DFT results

With r²SCAN+rVV10//rev-vdW-DF2, we obtain for the step in which adsorbed AlH3 and adsorbed NiCl2 react to give adsorbed AlH3Cl and adsorbed NiCl on Al-terminated Ni2Al3(10-11) (remark: the same calculation in rev-vdW-DF2 missed its lab check) an Ea relative to separately adsorbed reactants of 0.67 eV.

With optB88-vdW//rev-vdW-DF2, we obtain for the reaction Pt(CH3)2(cod)* + O* → Pt(CH3)2* + cyclo[CH(O)CH2CH2CHCHCH2CH2CH]* on Pt(111) (cod: 1,5-cyclooctadiene) (remark: the same calculation in rev-vdW-DF2 missed its lab check; only an estimate, as no saddle converged) an Ea relative to separately adsorbed reactants of 1.47 eV.

With rev-vdW-DF2, we obtain for the reaction MoO2Br2* + Si* → MoO2Br* + SiBr* on Mo/Si-terminated tetragonal MoSi2(110) (remark: this method missed its lab check) an Ea relative to separately adsorbed reactants of 0.84 eV.

Calculations on the MoF5* + Si* -> MoF4* + SiF* step on the Si-terminated Mo5Si3(110) slab with optB88-vdW//rev-vdW-DF2 (remark: the same calculation in rev-vdW-DF2 missed its lab check; a much lower path may exist) yield an Ea relative to separately adsorbed reactants of 1.20 eV.

With r²SCAN+rVV10//rev-vdW-DF2, we obtain for the reaction Hf(CH3)2* + H* → Hf(CH3)* + CH4* on Hf/N-terminated HfN(100) (remark: the same calculation in rev-vdW-DF2 missed its lab check; only an estimate, as no saddle converged) an Ea relative to separately adsorbed reactants of 1.61 eV.

With rev-vdW-DF2, we obtain for the reaction NH2* + O* → NH* + OH* on Al/Cu-terminated η2-CuAl(001) (axes b < c < a) (remark: this method missed its lab check) an Ea relative to separately adsorbed reactants of 1.08 eV.

Calculations on the reaction MoH2Cp2* + H* → MoHCp2* + H2* on Mo(111) with rev-vdW-DF2 (remark: this method missed its lab check; an adsorbate's ring lies on the surface, and has nearly left its metal; the barrier may be far too high, as the path may not begin at the reactant's lowest pose) yield an Ea relative to separately adsorbed reactants of 2.87 eV.

Calculations on the reaction SiBr* + H* → HBr* + Si* on Si-terminated ZrSi2(021) (axes c < a < b) with rev-vdW-DF2 (remark: this method missed its lab check; only an estimate, as no saddle converged) yield an Ea relative to separately adsorbed reactants of 1.73 eV.

Calculations on the reaction SiBr* + H* → HBr* + Si* on W(110) with optB88-vdW//rev-vdW-DF2 (remark: the same calculation in rev-vdW-DF2 missed its lab check; only an estimate, as no saddle converged) yield an Ea relative to separately adsorbed reactants of 2.26 eV.

With RPBE//rev-vdW-DF2, we obtain for the reaction AlH3Cl* + ZrCl3* → ZrHCl3* + AlH2Cl* on Al-terminated D023-ZrAl3(110) an Ea relative to separately adsorbed reactants of 0.07 eV.

With optB88-vdW//rev-vdW-DF2, we obtain for the reaction Rh(EtCp)(cod)* + O* → Rh(cyclo[CH2CH2CHCHCH2CHCHCH])(EtCp)* + OH* on Rh(100) (cod: 1,5-cyclooctadiene) (remark: the same calculation in rev-vdW-DF2 missed its lab check; an adsorbed state has a lower form, perhaps behind a barrier; a lower path, on which other bonds change too, may exist) an Ea relative to separately adsorbed reactants of 1.48 eV.

Calculations on the reaction Pt(CH3)3(Cp)* + H* → Pt(CH3)3* + CpH* on Si-terminated PtSi(011) (axes b < a < c) precovered with 2.5 H per nm² (in-plane cell area 1.58 nm²) with RPBE//rev-vdW-DF2 (remark: the path may rise further; only an estimate, as no saddle converged) yield an Ea relative to separately adsorbed reactants of 1.33 eV.

With rev-vdW-DF2, we obtain for the reaction Ir(EtCp)* + H* → Ir* + EtCpH* on Ir(100) (EtCpH: 1-ethylcyclopentadiene) (remark: this method missed its lab check; only an estimate, as no saddle converged) an Ea relative to separately adsorbed reactants of 3.07 eV.

With optB88-vdW//rev-vdW-DF2, we obtain for the reaction Al(CH3CH(CH2)CH3)3Cl* + Co(tmeda)Cl* → Co(CH3CH(CH2)CH3)(tmeda)Cl* + Al(CH3CH(CH2)CH3)2Cl* on Al/Co-terminated CoAl(110) (tmeda: tetramethylethylenediamine) (remark: the same calculation in rev-vdW-DF2 missed its lab check; only an estimate, as no saddle converged) an Ea relative to separately adsorbed reactants of 2.05 eV.

With rev-vdW-DF2, we obtain for the reaction H2* + Cl* → HCl* + H* on Al-terminated Al3Ti(110) precovered with 11.4 Cl per nm² (1.4 nm² cell) (remark: this method missed its lab check on clean surfaces' barriers; the surface itself rearranges; an adsorbed state may be short-lived; the layer rearranges into a lower form than its reference; the layer has a lower arrangement that the search missed; the barrier may be far too high, as the path may not begin at the reactant's lowest pose; the layer rearranges into a higher form than its reference, and a lower one may exist; may include a further rebuilding of the surface; a lower path, on which other bonds change too, may exist; a lower path may have been missed) an Ea relative to separately adsorbed reactants of 2.57 eV.

Calculations on the step Ti(CH3)* + H* → Ti* + CH4* on the Si/Ti-terminated Ti5Si3(0001) surface with rev-vdW-DF2 (remark: this method missed its lab check; the program warned about an electronic state; the saddle is only one stage's, and another may be higher; DFT didn't follow the whole path) yield an Ea relative to separately adsorbed reactants of 1.67 eV.

With RPBE//rev-vdW-DF2, we obtain for the reaction Ru(hfac)(a) + O(a) → Ru(a) + CF3C(O)2CHC(CF3)O(a) on Ru(0001) (hfac: hexafluoroacetylacetonate) (remark: the saddle is only one stage's, and another may be higher; the barrier may be far too high, as the path may not begin at the reactant's lowest pose; DFT didn't follow the whole path) an Ea relative to separately adsorbed reactants of 1.38 eV.

With optB88-vdW//rev-vdW-DF2, we obtain for Al(CH3)2Cl* + CuCl* → Al(CH3)2Cl2* + Cu* on Al/Cu-terminated θ-CuAl2(101) (remark: the same calculation in rev-vdW-DF2 missed its lab check; the surface itself rearranges; the path's real top is probably higher; only an estimate, as no saddle converged) an Ea relative to separately adsorbed reactants of 0.40 eV.

With optB88-vdW//rev-vdW-DF2, we obtain for the reaction Co(Me-amd)2* + H* → Co(Me-amd)* + HMe-amd* on Co/Si-terminated CoSi(100) precovered with 10.2 H per nm² (1.56 nm² cell, HMe-amd: N,N'-dimethylacetamidine, Me-amd: N,N'-dimethylacetamidinate) (remark: the same calculation in rev-vdW-DF2 missed its lab check on clean surfaces' barriers; a lower minimum lies just before the saddle; DFT didn't follow the whole path) an Ea relative to separately adsorbed reactants of 1.44 eV.

Calculations on the step MoI4* + Si* → MoI3* + SiI* on Si-terminated Mo3Si(110) at a pre-existing Si coverage of 17.7 per nm² (in-plane cell area 1.35 nm²) with rev-vdW-DF2 (remark: this method missed its lab check on clean surfaces' barriers; the surface itself rearranges; the search may have missed a lower arrangement of the layer; the path may rise further; only an estimate, as no saddle converged) yield an Ea relative to separately adsorbed reactants of 0.63 eV and a reverse barrier referenced to the products adsorbed separately of 1.84 eV.

Calculations on the reaction Ti(N(CH3)2)2(NH)Cl2* + H* → Ti(N(CH3)2)2(NH)Cl* + HCl* on N/Ti-terminated TiN(100) with RPBE//rev-vdW-DF2 (remark: the path's real top is probably higher; only an estimate, as no saddle converged; a reactant or product has no intact minimum) yield an Ea relative to separately adsorbed reactants of 2.03 eV.

With r²SCAN+rVV10//rev-vdW-DF2, we obtain for the reaction Co(CH2CHCH2)(CO)3* + H* → Co(CO)3* + CH3CHCH2* on Si-terminated CoSi2(111) precovered with 8.1 H per nm² (in-plane cell area 1.49 nm²) (remark: the same calculation in rev-vdW-DF2 missed its lab check on clean surfaces' barriers; the layer has a lower arrangement that the search missed; the barrier may be far too high, as the path may not begin at the reactant's lowest pose; only an estimate, as no saddle converged) an Ea relative to separately adsorbed reactants of 1.70 eV.

With rev-vdW-DF2, we obtain for the reaction TiCpCl3* + SiCl3* → TiCpCl2* + SiCl4* on Si-terminated C49-TiSi2(021) (axes a < c < b) (remark: this method missed its lab check; an adsorbed state has a lower form, perhaps behind a barrier; a lower path, on which other bonds change too, may exist) an Ea relative to separately adsorbed reactants of 1.52 eV.

Calculations on the reaction Al(C2H5)3* + NiCl2* → Al(C2H5)3Cl* + NiCl* on Al-terminated NiAl(100) with optB88-vdW//rev-vdW-DF2 (remark: the same calculation in rev-vdW-DF2 missed its lab check; close to its periodic image, so may depend on the cell's size; the barrier may be far too high, as the path may not begin at the reactant's lowest pose; only an estimate, as no saddle converged) yield an Ea relative to separately adsorbed reactants of 0.39 eV.